Calculated properties

At the transition-state theory on PBEsol with r2SCAN+rVV10's prefactor level, the aluminum adatom on graphene (remark: the same calculation in r2SCAN+rVV10 missed its lab check on barriers; only a scale, as the barrier is under 3 kT) shows a rate per path of hopping in the easiest direction (400 °C) of 2.1e+11 s⁻¹.
At the ωB97X-D3(BJ) level, gaseous Mo(C2Me2)(CO)4 (name: (2-butyne)tetracarbonylmolybdenum) shows a zero-point energy of 3.274 eV.
At the r2SCAN+rVV10//rev-vdW-DF2 level, Al(C2H5)2(hfac) adsorbed on Al-terminated θ-CuAl2(001) (hfac: hexafluoroacetylacetonate) (remark: the same calculation in rev-vdW-DF2 missed its lab check on binding energies) shows a harmonic free energy of adsorption at 10 Pa (200 °C) of -1.08 eV, a harmonic free energy of adsorption at 10 Pa (300 °C) of -0.75 eV and a harmonic free energy of adsorption at 10 Pa (400 °C) of -0.42 eV.
According to rev-vdW-DF2//r2SCAN+rVV10, the reaction O-H* + BuCN → O-(BuCN·H)* (BuCN = pentanenitrile) on OH-terminated amorphous Al2O3 (7.2 OH nm⁻²) (1.11 nm² periodic slab model) (remark: r2SCAN+rVV10 missed its lab check on barriers; a higher saddle may lie on the way; one patch of a glass that a learned potential made; the slab has a lower form) has an activation barrier (from the adsorbed state) of 1.26 eV and a transition-state energy (relative to the separated reactants) of 0.18 eV.
At the harmonic transition-state theory on optB88-vdW//rev-vdW-DF2 level, the reaction Mo((CH3)3CN)(NH2)* → Mo((CH3)3CNH)(NH)* on Mo/N-terminated β-Mo2N(001) (remark: the same calculation in rev-vdW-DF2 missed its lab check on barriers; the program warned about an electronic state; a much lower path may exist) shows a log10 of the forward rate constant in s⁻¹ (200 °C) of -13.6, a log10 of the forward rate constant in s⁻¹ (300 °C) of -8.9 and a log10 of the forward rate constant in s⁻¹ (400 °C) of -5.6.
At the HSE level, wurtzite GaN alloyed with Sr and Zr at 4.17% and 4.17% of the cation sites, respectively (fully relaxed, single Ga44Sr2Zr2N48 SQS, single domain) (remark: not checked against measurements) shows an elastic constant C11 of 324 GPa, an elastic constant C12 of 131 GPa, an elastic constant C13 of 104 GPa, an elastic constant C33 of 336 GPa and an elastic constant C44 of 88 GPa.
At the RPBE at r2SCAN's lattice level, Ta on Hf's site next to interstitial O in HfZrO4 [Pc] (polar orthorhombic phase, Hf and Zr in alternate (001) planes, charge +1, at a 3-fold site of O, C1 symmetry) shows a bond length O-O (at the defect) of 1.457 Å.
At the rev-vdW-DF2 + harmonic transition-state theory level, inward diffusion of H at the Si-terminated NiSi2(111) surface (2.0 H atoms/nm², from its most stable site on the surface to that up to 2.58 Å deep, no tunneling) (remark: not checked against measurements) shows a log10 of the rate constant in s⁻¹ (200 °C) of -4.4, a log10 of the rate constant in s⁻¹ (300 °C) of -1.4 and a log10 of the rate constant in s⁻¹ (400 °C) of 0.8.
According to LAK on r2SCAN geometries, a Ga atom (bonded to 4 O at 1.83 to 1.88 Å) in amorphous Ga-Zn oxide (Ga:Zn = 2:1) (defect-free, quenched sample 2) (remark: such values missed their lab check; a learned potential made the glass) has a quadrupole coupling C_Q of ⁷¹Ga of -8.1 MHz.
According to HSE, lead atom replacing tungsten in a free-standing 2H-WS2 monolayer (remark: the same atoms are lower as another defect; such values missed their lab check) has a transition level above valence band (+1/0) of 0.35 eV, a transition level below conduction band (+1/0) of 2.02 eV, a transition level relative to the vacuum level (+1/0) of -5.77 eV, a transition level above valence band (0/-1) of 1.25 eV, a transition level below conduction band (0/-1) of 1.11 eV and a transition level relative to the vacuum level (0/-1) of -4.86 eV.
According to HSE06-D3(BJ)//r2SCAN+rVV10, the reaction Ga* + F* + Al(CH3)3(g) → Ga(CH3)* + AlF(CH3)2(g) at a top Ga atom (originally bonded to 6 F) on hexacoordinate site on the (01-12) face of GaF3 (in-plane supercell area: 2.01 nm2) (remark: not checked against measurements; a state may be metastable) has a reaction energy of the ligand's uptake of -1.30 eV.
At the HSE level, rhenium substituting for zirconium in monoclinic zirconia (spin state with total moment 1 μB for defect charge +2 and 2 μB for defect charge +1) (remark: such values missed their lab check) shows a relaxation energy (charge +2, from the geometry of charge +1) of 0.96 eV, a Huang Rhys factor (charge +2, from the geometry of charge +1) of 20, an effective phonon energy (charge +2, along the +2/+1 configuration coordinate) of 42 meV, a relaxation energy (charge +1, from the geometry of charge +2) of 1.03 eV, a Huang Rhys factor (charge +1, from the geometry of charge +2) of 22 and an effective phonon energy (charge +1, along the +2/+1 configuration coordinate) of 41 meV.